Computed values

| crystal | system | functional | average length of the bonds undergoing the stretching vibration [Å] |
|---|---|---|---|
| SiO2(101) (α-cristobalite, 4.9 single silanols/nm²) | band of the Si-O stretch of O bonded to Hf and Si (mixed with the Hf-O stretch of O bonded to Hf and Si; one mode per cell) at the reacting site before the step O-HfBr3* + H → O-HfBr2* + HBr (earlier: HfBr4 binds at O-H and loses Br as HBr), 1.6 nm² supercell | rev-vdW-DF2 | 1.632 |